ZrB2 [P6/mmm], interstitial O, another low site, O next to 1 B, 1.29 Å from the nearest ideal B site
functional: r2SCAN meta-GGA
minimum O-B distance: 1.42 Å